| Crystal | Symmetry | System | Functional | Result |
|---|---|---|---|---|
| Hg1 Se4 Te1 Zn4 | Imm2 | - | HSE06 with spin-orbit coupling | theoretical E_gap 1.02 eV |
| Ce1 Ni4 Si1 | Cmmm | - | r²SCAN | ΔHf -0.56 eV per atom |
| Fe1 Ni1 Sb2 Ti1 Zr1 | R3m | - | r2SCAN+rVV10 | ρ 7.72 g/cm^3; energy above the convex hull of competing phases 23 meV per atom; E_coh 5.00 eV per atom |
| Ca1 Hf2 N5 Ti2 | C2/m | - | r²SCAN | bulk modulus B 230 GPa |
| NiSn2F6 | Pa-3 | - | r2SCAN+U | net magnetic moment μ 0.00 μB per atom |
| CsMoSb | P63/m | - | r2SCAN+rVV10 | ρ 5.47 g/cm^3; energy above the convex hull of competing phases 176 meV per atom; E_coh 3.43 eV per atom |
| Co1 Ga2 Ru1 Y2 | Pmc21 | - | r²SCAN | bulk modulus B 97 GPa |
| As2 Mg2 Ni1 Rh1 | P-4m2 | - | r²SCAN | bulk modulus B 108 GPa |
| Be1 Hg4 Se5 | I-4 | - | r2SCAN+rVV10 | net magnetic moment μ 0.00 μB per atom |
| As1 K1 Mg1 | P4/nmm | - | HSE06+D3 | net magnetic moment μ 0.00 μB per atom |
| Co5 Pt4 | C2/m | - | r²SCAN | ΔHf -0.07 eV per atom |
| KCuU2V2O12 | Pc | N on O's site | r2SCAN, against HSE06's band edges | acceptor transition level of the dopant relative to the valence-band maximum 0.73 eV; energy separation between the deepest defect level and the nearest band edge 0.73 eV |
| Bi1 Mn2 Te1 | Pmma | - | r²SCAN | ΔHf -0.22 eV per atom |
| La5 Nd2 O10 | R-3m | - | r²SCAN | average surface energy of the equilibrium crystal shape 0.70 J/m²; degree of flatness of the equilibrium particle shape 1.27; elongation of the equilibrium crystal shape 1; particle sphericity from the Wulff construction 0.86; nanoparticle formation energy (size 5 nm) -3.454 eV per atom |
| Fe1 Ga1 La2 O6 | R32 | - | HSE06 | average volume per atom 11.9 Å³/atom |
| Hf12 N18 Ra5 | P-31m | (0001) surface plane | r²SCAN | surface energy per unit area 1.39 J/m² |